crystal, space group, system, theory, remark, surface energy [J/m2]
VPd2(012) slab, Pnma, -, r2SCAN, -, 1.89
NaFeSe2(21-31) slab, R3, -, r2SCAN+rVV10, may be polar, 0.45
PdIn(100) slab, P2_13, -, PBEsol, -, 1.06
VNiGe(210) slab, Pnma, no spin, PBEsol, -, 1.93
Co2Rh(101) slab, I4/mmm, -, r2SCAN, -, 2.48
ZrNb3Fe8, P3m1, (11-20) surface, PBEsol, -, 3.05
awaruite (FeNi3), -, (221) surface plane, r2SCAN, -, 2.52
La2CuAlO6(112) slab, P2_1/c, -, r2SCAN+U, -, 0.96